- cobalt aluminum germanide Co5Al4Ge (P4/mmm), Au incorporated on the Co sublattice (site 2 of 3), 1/20 substitution: MACE-MPA-0 (machine-learned potential) substitution energy 1.19 eV
- Sc2Ir6B (Fm-3m), Ti substituting for Sc, 1 in 8: r²SCAN+SOC substitution energy 0.04 eV
- VCrIr6 (P-6m2), Fe substituting for Ir (site 2 of 2), 1 in 18: r²SCAN+rVV10 substitution energy 0.92 eV
- Ir-Zn compound Ir3Zn (I4/mmm), Ag incorporated on the Zn sublattice, 1/8 substitution: GGA-PBEsol substitution energy 1.64 eV
- CuMoO4-III, Pd incorporated on the Cu sublattice, 1/4 substitution: GGA-PBEsol (remark: not the ground state) substitution energy 0.60 eV
- A15 Nb3Al (Pm-3n), As substituting for Nb, 1 in 24: r²SCAN+SOC substitution energy -0.63 eV
- HfZrSe2Te2 (P3m1), Sc incorporated on the Zr sublattice (site 1 of 2), 1/6 substitution: rVV10 substitution energy -0.34 eV
- YScAlInN4 (Cm), C incorporated on the N sublattice (next to 2 Al, 1 In, 1 Sc and 2 Y), 1/16 substitution: LDA (remark: doubtful: it includes the strain energy of another functional's geometry) substitution energy 4.47 eV
- Nb-Au compound Nb3Au (Pm-3n), Y incorporated on the Nb sublattice, 1/24 substitution: r²SCAN+SOC (remark: doubtful: it includes the strain energy of another functional's geometry) substitution energy 0.36 eV
- Au-Ga-Sn compound Au8Ga3Sn2 (C2/m), Ge incorporated on the Ga sublattice (8-fold site), 1/6 substitution: r²SCAN substitution energy 0.68 eV
- barium lanthanum tantalum oxide Ba2LaTaO6 (R-3), Sn incorporated on the La sublattice, 1/4 substitution: GGA-PBEsol (remark: doubtful: it includes the strain energy of another functional's geometry) substitution energy 5.61 eV
- Sn2S3Te (Pm), Bi incorporated on the Sn sublattice (site 2 of 4), 1/8 substitution: r²SCAN+rVV10 substitution energy 0.92 eV
- delafossite PdCoO2 (R-3m), Hf substituting for Co, 1 in 7: r²SCAN (remark: doubtful) substitution energy -4.77 eV
- stannite Cu2ZnGeSe4 (I-42m), Hf incorporated on the Cu sublattice, 1/8 substitution: MACE-MPA-0+D3(BJ) (machine-learned potential) substitution energy -0.43 eV
- cadmium zinc telluride CdZn2Te3 (C222_1), Ga incorporated on the Zn sublattice (site 2 of 2), 1/8 substitution: HSE substitution energy 1.34 eV
- La2Au4GaGe3 (C222), As substituting for Ge (4-fold site), 1 in 9: GGA-PBEsol substitution energy 0.15 eV